First-principles data

InP in P63mc, no. 186 (wurtzite, (10-10)[-12-10] shear, all other stress components relaxed) was studied in DFT (r2SCAN), where its strain energy at 1.4% shear strain equals 0.5 meV/atom, its strain energy at 3.5% shear strain equals 3.3 meV/atom, its strain energy at 7% shear strain equals 13.1 meV/atom, its strain energy at 10.5% shear strain equals 29.0 meV/atom, its strain energy at 14% shear strain equals 50.4 meV/atom and its strain energy at 17.5% shear strain equals 76.1 meV/atom. Within RPBE on PBEsol geometries, Sb solute substituting for Ta at the screw dislocation with Burgers vector 1/2⟨111⟩ in Ta in Im-3m, no. 229 (Burgers vector b = 1/2⟨111⟩, ξ = ⟨111⟩, linear defect density of 1 per 8.5 Å) (remark: the same calculation in r2SCAN missed its lab check) is found to have a defect–dislocation binding energy, positive for attraction of 0.24 eV. Within hybrid DFT (HSE06), Mg on Si's site next to Si on C's site in 4H-SiC in P63mc (on the quasi-cubic site of C and the quasi-cubic site of Si, net spin 0 μB at charge 0 and 1 μB at charge -1) is found to have a trap level E_t − E_v (0/-1) of 1.47 eV and a trap depth E_c − E_t (0/-1) of 1.67 eV. gaseous NbF5(py)⁺ (doublet, cation of: pentafluoro(pyridine)niobium) was studied in ωB97X-D3(BJ), where its minimum center–ligand bond length r(Nb–F) equals 1.816 angstrom, its longest Nb–F distance from the central atom to a ligand equals 1.870 angstrom, its Nb–N distance equals 2.448 angstrom, its smallest angle between two Nb–F bonds at the same Nb atom equals 86 °, its widest F–Nb–F angle equals 153 ° and its F-Nb-N bond angle (min.) equals 76 °. bulk AlAs (F-43m) in which 3.12% of the arsenic sites are occupied by germanium (impurity density 6.8×10²⁰ cm⁻³) (regularly spaced neutral dopants, constrained to the pristine r2SCAN cell, no SO coupling) was studied in HSE06 on r2SCAN geometries (remark: this method missed its lab check), where its calculated carrier-induced bandgap shift at matched hole density (undoped host, uniform neutralising background) equals 0.004 eV, its hole effective mass from the plasma frequency (undoped host in jellium, same p) equals 0.529 mₑ and its unscreened Drude plasma frequency of the pure host with equivalent jellium-compensated hole doping equals 1.33 eV. The etch step (*N)3Si(NH2) + HF(g) + H2O(g) → (*N)3SiF + H2O(g) + NH3(g) (HF replacing NH2, with H2O as the proton's relay) on β-Si3N4(10-10) with 4.5 NH2 and 4.5 NH per nm² (1.32 nm² cell) was studied in HSE06-D3(BJ)//r2SCAN+rVV10 with a ωB97M-V cluster correction (remark: r2SCAN+rVV10 missed its lab check on barriers), where its barrier height relative to the separated reactants equals -0.82 eV and its E_a,rev (from adsorbed products) equals 1.12 eV. bond scission CH3OH* → CH3O* + H* on Mo(110) bearing 1.1 coadsorbed toluene per nm² (surface cell area 1.75 nm²) was studied in rev-vdW-DF2 (remark: this method missed its lab check on clean surfaces' barriers; the clean surface's cell may differ in width), where its change in transition-state energy from the clean surface, with both energies relative to the gas equals 0.08 eV. O-deficient, Ca-doped monoclinic Hf0.5Zr0.5O2 (P21/c), 6.25% of cation sites holding Ca and 3.12% of O sites empty for charge neutrality (epitaxially strained to the (001) plane of the polar phase at -2% biaxial strain, in its own lowest-energy orientation, single Hf15Zr15Ca2O62 SQS) was studied in DFT (r2SCAN) (remark: not checked against measurements), where its total energy relative to the ferroelectric orthorhombic (Pca2_1) film equals -25.9 meV per formula unit. Within PBEsol ΔSCF on r2SCAN geometries, an N atom (bonded to 5 Ta at 2.11 to 2.28 Å; 2.5 Å from the defect's centre; in the electrode's outer plane) at interstitial O (1.9 Å into the amorphous HfO2 from the electrode's outer plane) in a stack of amorphous HfO2 between TaN(001) electrodes with 4.8 more O per nm² (remark: atoms' shifts narrowly missed their lab check; one small model of the interface; the stack has a lower, rebuilt form; includes a wider rearrangement of the stack) is found to have a N 1s core-level shift relative to the same atom in the defect-free structure of -0.34 eV, a N 1s chemical shift due to initial-state effects, relative to the same atom in the defect-free system of -0.45 eV and a final-state contribution to the N 1s core-level shift relative to the same atom without the defect of 0.11 eV. Hf(NEtMe)4 adsorbed on bare Al(111) (non-dissociative adsorption, θ = 0.69 nm⁻²) was studied in rev-vdW-DF2 (remark: the same calculation in r2SCAN+rVV10 missed its lab check), where its energy of adsorption, negative when adsorption is favorable equals -1.52 eV. A vacancy of Ti in anatase TiO2 in I41/amd (net spin 1 μB at charge -1 and 0 μB at charge -2, in a metastable form at charge -2) was studied in HISS (remark: one charge is never the lowest (negative U); such values missed their lab check), where its vertical optical transition energy for electron ionization at q = -2 equals 3.28 eV. Within ωB97M-V/C-PCM//B3LYP-D4, HF attack on a TaO(OH)2-OTaO(OH)2 cluster representing Ta2O5 with Ta–O bond rupture in aqueous medium (explicit solvation +1 H₂O, etchant 1 mol·L⁻¹, initial binding of the incoming group at the metal) (remark: this method missed its lab check; the metal has fewer neighbors than in many solids, so may react far more easily than its film; the metal may hold too few waters; ωB97M-V's barriers on metals are below measured ones; forms with a further bridge, which can be much lower, were left out) is found to have an activation free energy at 25 °C (largest rise from the reactants or any earlier minimum) of 78.8 kJ/mol and a common logarithm of the transition-state theory (TST) rate per bond per second in 1 molar etchant at 25 °C of -1.0. a freestanding (101)-oriented tetragonal Hf0.5Zr0.5O2 (P42/nmc) thin film with a thickness of 6 cation layers (indexed on a 3.6 × 3.6 × 5.2 Å cell, Hf and Zr in alternate planes, with 2 H2O taken up on each face, doped with 1 Sr for Hf and 1 O vacancy per 45 Å² cell, dopants in the middle layers) was studied in r2SCAN+rVV10 (remark: not checked against measurements; sensitive to the arrangement of H; its sign can depend on which middle layer the dopants took), where its doping-induced change in the vacuum-level step (face with the higher undoped vacuum level minus face with the lower) equals -0.08 eV. Within hybrid DFT (HSE06), an O vacancy near the interface of SiO2 on Si0.75Ge0.25(001) strained to Si (2.0 Å into the amorphous SiO2 from interface 1, total charge 0, reaction: Si-Si + NH3 → Si-NH2 + H-Si) (remark: one path at one site in one model; an end point may not be fully relaxed; more than one step, with one saddle converged; the path dips below its end; not checked against measurements) is found to have a reverse reaction barrier of 1.00 eV. Within ωB97M-V//r2SCAN+rVV10, the etch reaction LaCl3(s) + 2 SMe2(g) → LaCl3(SMe2)2(g) of bulk LaCl3 in P63/m (remark: only r2SCAN+rVV10 has a lab check's verdict) is found to have a ΔE_rxn per atom removed (overall reaction) of 1.77 eV. Within DD-PBE0 on HSE06 geometries, Al on Hf's site next to Si on Hf's site in HfO2 in Pca21 (charge 0, spin 1/2, about C1 symmetry, nucleus: Hf with 7 O at 2.05 to 2.41 Å, 2.41 Å from the atom with the most spin) (remark: a lower, rearranged state exists; the electron may be partly the host's own) is found to have a site spin magnetisation (Voronoi-cell integration) of -0.005 electrons.